Computed values

Task: estimate the r2SCAN result for SnPbSi4C2Ge4 (space group Cm).
Answer: average distance from Sn to its 2 nearest neighbors 2.379 Å and average distance from Pb to its 2 nearest neighbors 2.335 Å

Task: estimate the r2SCAN result for C5 Ge1 Pb1 Si4 Sn1 (space group Cm).
Answer: average distance from Sn to its 2 nearest neighbors 2.200 Å and average distance from Pb to its 2 nearest neighbors 2.240 Å